Simulation summary

CoCuS2 (R-3m, #166) | r2SCAN | splitting of the top two valence bands: 0.00 eV
ZrBiSbO6 (P-31c, #163) | r2SCAN | splitting of the top two valence bands: 1.06 eV
PaRbSeS2 (P4/mmm, #123) | r2SCAN+rVV10 | splitting of the top two valence bands: 0.00 eV
ordered Ge0.125Si0.875O2 (P3_121, #152) | r2SCAN | splitting of the top two valence bands: 0.00 eV
SrTl2Te2 (R-3m, #166) | r2SCAN+rVV10 | splitting of the top two valence bands: 1.06 eV
HgTiAs2O8 (C2/m, #12) | r2SCAN | splitting of the top two valence bands: 0.35 eV
Ca2ZrTiN4 (P2/m) | r2SCAN | splitting of the top two valence bands: 0.01 eV
C13H13F2NO5 (P-1) | r2SCAN+rVV10 | splitting of the top two valence bands: 0.03 eV